mercury zinc selenide HgZn2Se3 in Imm2, (100)-oriented surface by r2SCAN+rVV10 -> E_surf 0.44 J/m²
LiSbO3 in Pnna by r²SCAN -> net magnetic moment μ 0.00 Bohr magnetons per atom
cesium terbium telluride CsTbTe4 in P4/nbm by r²SCAN -> mass per unit volume 5.87 g cm⁻³, energy relative to competing phases -13 meV per atom
Hf2CuSi2 in C2/m, (001) surface by r²SCAN -> work function Φ 4.81 eV